r2SCAN+rVV10 gives Ge3Se4 (P212121) a D_calc of 4.89 g/cm³ and a cohesive energy of 3.47 eV atom⁻¹. DFT-r2SCAN predicts that NbFe2Rh3 (C2/m) has a D_calc of 10.13 g/cm³, an energy above the convex hull of competing phases of 111 meV per atom, a cohesive energy of 5.62 eV atom⁻¹ and an electronic DOS g(EF) of 0.86 per eV per atom. r2SCAN+U gives Bi2Fe2O7 (P1) a D_calc of 7.71 g/cm³ and an electronic DOS g(EF) of 0.074 per eV per atom. r2SCAN+U predicts that SrNiP2O7 (P21/c) has a D_calc of 3.85 g/cm³ and an energy above the convex hull of competing phases of 3 meV per atom. r2SCAN+rVV10 gives Ge2Te (R-3m) a D_calc of 5.81 g/cm³, an energy above the convex hull of competing phases of 93 meV per atom, a cohesive energy of 3.49 eV atom⁻¹ and an electronic DOS g(EF) of 0.26 per eV per atom. r2SCAN+rVV10 predicts that NaCdAs (Pnma) has a D_calc of 5.23 g/cm³ and a cohesive energy of 2.34 eV atom⁻¹. DFT-r2SCAN predicts that Sr2Al2O5 (C2/c) has a D_calc of 4.20 g/cm³, an energy above the convex hull of competing phases of 43 meV per atom and a cohesive energy of 5.99 eV atom⁻¹. r2SCAN+rVV10 predicts that TaSe (I4/mmm) has a D_calc of 10.18 g/cm³, an energy above the convex hull of competing phases of 310 meV per atom, a cohesive energy of 5.96 eV atom⁻¹ and an electronic DOS g(EF) of 0.71 per eV per atom.